Computed values

| Crystal | Space group | Case | Functional | Remark | Result |
|---|---|---|---|---|---|
| NiRhRu$_{4}$(11-20) surface | P3m1, No. 156 | slab thickness = 5.3 Å | r2SCAN | doubtful: the cells may be in different spin or electronic states, so their differences needn't come from the stated change | work function φ 4.45 eV |
| BaCuIO$_{6}$ | P312, No. 149 | - | HSE06 | - | theoretical largest eigenvalue gap in the neighborhood of the Fermi level 2.567 eV; theoretical energy gap between occupied and unoccupied states 2.567 eV; maximum local spin moment 1.082 Bohr magnetons |
| Mn3Co7 | P4/mmm | (101) surface, 9.6 Å film | PBEsol | not the ground state; doubtful | average nearest-neighbor distance 2.379 Å; separation of the film's two opposite outermost atomic planes 9.019 Å; minimum interatomic distance 2.326 Å |
| PPt$_{5}$Ti | P4/mmm, No. 123 | neutral point defect $\mathrm{Ti_{i}}$, supercell of 28 atoms | optB88-vdW | - | density of states within about 0.4 eV of the Fermi energy 0.854 states/eV per atom |
| YPdZn | P31m | Sc substituting for Y, 1 in 9 | HSE06 | - | ΔE$_{sub}$ 0.27 eV |
| AsFLaRh | P4/nmm, No. 129 | - | PBEsol | - | formation enthalpy -2.06 eV/atom |
| Pd7AuIn4 | Cm | middle pair | HSE06 | doubtful: it includes the strain energy of another functional's geometry | E(pair) − E(isolated defects) 0.084 eV |
| Ba$_{2}$Cu$_{2}$O$_{3}$(100) surface | C2/m, No. 12 | slab thickness = 19.4 Å | r2SCAN | - | electron affinity 1.37 eV |
| As$_{3}$CuGe$_{2}$ | Cc, No. 9 | point defect $\mathrm{Al_{Ge}}$ (site 1 of 2), sublattice concentration 1/12 | r2SCAN | - | lattice constant a 6.855 Å; lattice parameter b 11.87 Å; lattice parameter c 6.847 Å; average distance from the dopant site to its 4 nearest neighbors 2.455 Å; volume change per atom -0.361 % |
| Zr2Ta2MoC5 | C2/m | neutral C vacancy (next to 6 Ta), 30-atom cell | HSEsol+SOC | - | density of states within about 0.4 eV of the Fermi energy 0.234 states/eV per atom |
| MgIr8 | I4/mmm | (110) surface, 11.5 Å film | r2SCAN | - | average nearest-neighbor distance 2.651 Å; separation of the film's two opposite outermost atomic planes 9.435 Å; minimum interatomic distance 2.624 Å |
| Al$_{3}$Cu$_{2}$Ni(110) surface | P4/mmm, No. 123 | slab thickness = 10.4 Å | PET-OMat-S (machine-learned potential) | - | surface formation energy 1.09 J m-2 |